Simulation summary

HISS run on near-interface As vacancy in Al2O3/In0.5Ga0.5As(110), 3.1 Å deep in In0.5Ga0.5As, measured from interface 1 (upper (110) face of In0.5Ga0.5As against Al2O3), 2 Ga + 2 In neighbours (remark: one site in one model; one charge is only metastable; includes a wider rearrangement of the stack; not converged with the cell's size; the same calculation in HSE06 missed its lab check) finished: (-1/-2) charge transition level above the VBM of In0.5Ga0.5As = 1.30 eV, (-1/-3) charge transition level above the VBM of In0.5Ga0.5As = 1.24 eV, (-2/-3) charge transition level above the VBM of In0.5Ga0.5As = 1.17 eV